{"formula": "C₆Si₅Sn", "sg": "P-4m2", "xc": "r²SCAN", "remark": "doubtful", "direction-averaged hole mass mh (harmonic mean) [mₑ]": 0.562}
{"formula": "YAlO₃ (yttrium orthoaluminate)", "sg": "P6₃cm", "xc": "r²SCAN", "remark": "doubtful", "direction-averaged hole mass mh (harmonic mean) [mₑ]": 1.640}